{"compound": "A15 Mo3Pt", "space_group": "Pm-3n", "method": "MS0", "remark": "doubtful: the average over energy may be far from the value at the Fermi level itself, and can even change the other way", "mean density of states in a window of roughly ±0.2 eV centred on EF [states/eV per atom]": 1.009}
{"compound": "tetragonal Zr2RuIn", "space_group": "P4/mmm", "method": "HSE06 hybrid DFT", "mean density of states in a window of roughly ±0.2 eV centred on EF [states/eV per atom]": 0.622, "mean Fermi velocity ⟨vF⟩ [10⁵ m/s]": 3.304}
{"compound": "WNbS2Se2", "space_group": "P-6m2", "system": "on the lattice of WVS2Se2", "method": "r²SCAN+D3(BJ)", "mean density of states in a window of roughly ±0.2 eV centred on EF [states/eV per atom]": 0.459}
{"compound": "Pt2AgSn", "space_group": "Fm-3m", "method": "WC", "mean density of states in a window of roughly ±0.2 eV centred on EF [states/eV per atom]": 0.418, "mean Fermi velocity ⟨vF⟩ [10⁵ m/s]": 8.924}
{"compound": "tetragonal Ti2Co", "space_group": "I4/mmm", "method": "GGA-PBEsol", "mean density of states in a window of roughly ±0.2 eV centred on EF [states/eV per atom]": 0.884, "mean Fermi velocity ⟨vF⟩ [10⁵ m/s]": 2.743, "DOS spin polarization near EF [%]": 5.40, "largest atomic spin magnetic moment [μ_B]": 0.289}
{"compound": "hexagonal TiVS2Te2", "space_group": "P-6m2", "system": "in the TiMoS2Te2 lattice", "method": "HLE17", "mean density of states in a window of roughly ±0.2 eV centred on EF [states/eV per atom]": 0.541, "DOS spin polarization near EF [%]": 45.01, "largest atomic spin magnetic moment [μ_B]": 1.901}
{"compound": "orthorhombic PtAl", "space_group": "Pmmn", "method": "r2SCAN meta-GGA", "mean density of states in a window of roughly ±0.2 eV centred on EF [states/eV per atom]": 0.380, "mean Fermi velocity ⟨vF⟩ [10⁵ m/s]": 6.700}
{"compound": "hexagonal Ti3RuAl3Sn2", "space_group": "P-62m", "method": "r²SCAN+rVV10", "mean density of states in a window of roughly ±0.2 eV centred on EF [states/eV per atom]": 0.657}
{"compound": "Ca2HfNbSb4", "space_group": "P2/m", "method": "rVV10", "mean density of states in a window of roughly ±0.2 eV centred on EF [states/eV per atom]": 0.592}
{"compound": "monoclinic Ta2Nb7", "space_group": "C2/m", "system": "-1% (100) biaxial strain", "method": "HSE06 hybrid DFT", "mean density of states in a window of roughly ±0.2 eV centred on EF [states/eV per atom]": 1.151, "strain energy per atom [meV atom⁻¹]": 2.139, "average in-plane stress (σxx + σyy)/2 (tensile > 0) [GPa]": -1.669}
{"compound": "monoclinic ZrCu2", "space_group": "P21/m", "system": "in the ZrGe2 lattice", "method": "SOGGA", "mean density of states in a window of roughly ±0.2 eV centred on EF [states/eV per atom]": 0.996}
{"compound": "rhombohedral SrAgNiZn", "space_group": "R3m", "method": "MS2", "mean density of states in a window of roughly ±0.2 eV centred on EF [states/eV per atom]": 0.529, "mean Fermi velocity ⟨vF⟩ [10⁵ m/s]": 5.029}
{"compound": "orthorhombic V2Co3Ni", "space_group": "Cmmm", "system": "at 10 GPa", "method": "MS-PBEl", "mean density of states in a window of roughly ±0.2 eV centred on EF [states/eV per atom]": 1.096}
{"compound": "SrLiSi", "space_group": "P63/mmc", "method": "DFT-LDA", "remark": "doubtful", "mean density of states in a window of roughly ±0.2 eV centred on EF [states/eV per atom]": 1.140}
{"compound": "tetragonal Pb2CaBiBr2Cl", "space_group": "P4/mmm", "method": "LAK", "mean density of states in a window of roughly ±0.2 eV centred on EF [states/eV per atom]": 0.112}
{"compound": "tetragonal AgNi2Ga", "space_group": "P4/mmm", "system": "in the PdNi2Ga lattice", "method": "LAK", "mean density of states in a window of roughly ±0.2 eV centred on EF [states/eV per atom]": 0.360, "mean Fermi velocity ⟨vF⟩ [10⁵ m/s]": 3.560, "largest atomic spin magnetic moment [μ_B]": 0.000}